Computed values

| Formula | Case | Method | Remark | Result |
|---|---|---|---|---|
| bare Co(0001) | reaction [C4H9O3P]H* + MoCl5 → [C4H9O3P]MoCl4* + HCl at a full inhibitor layer of butylphosphonic acid (bound by BuPO3H2 → PC4H10O3* + ½ H2; 5.4 per nm²), less one molecule per cell,, 1.47 nm² cell, gas at 10 Pa | transition-state theory on r2SCAN+rVV10 | not checked against measurements; an upper limit; each molecule is taken to wait as the bound ion; from a constrained structure, not a true saddle; its electronic state is in doubt; the top may be a constrained point on the way into the layer; with estimated vibrations | log10 of the reverse rate constant in s⁻¹ at 400 °C 7.0 |
| amorphous HfO$_2$ surface bearing 6.7 OH groups per nm² | reaction OH* + BuSH → SBu* + H2O (BuSH = butanethiol), 1.19 nm² slab cell, gas phase at 10 Pa | transition-state theory on HSE06-D3(BJ)//r2SCAN+rVV10 | r2SCAN+rVV10 missed its lab check on sticking probabilities; one patch of a glass that a learned potential made | Arrhenius activation energy for reaction from the adsorbed state (250 °C) 0.57 eV; lg(k/s⁻¹) for the reaction starting from the adsorbed state, 250 °C 7.2; log10 of the reverse rate constant in s⁻¹ at 250 °C 8.4; log10 γ (γ = reaction probability per collision) at 250 °C -0.2 |